Simulation summary

We ran DFT-PBEsol on In2Ga3NAs4 (No. 160) and found that its volume is 22.2 Å³ per atom.